According to HSE06 ΔSCF on r2SCAN+rVV10 geometries, a Si atom (in C4H12NOSi; bonded to O, N and C, and to O of the surface) of the adsorbed product of the step O-SiMe2(NMe2)* + N2O → O-SiMe(NMe2)(OMe)* + N2 (earlier: SiMe2(NMe2)2 binds at O-H and loses NMe2 as HNMe2) on low-cristobalite SiO2 (101) facet terminated by single silanols at 4.9/nm² (coverage 0.61 per nm²) (remark: not checked against measurements; the product may have lower forms) has a Si 2p3/2 core-electron binding energy shift (ΔCEBE) relative to Si attached to 2 N and 2 C in gaseous (Me2N)2SiMe2 of 1.78 eV.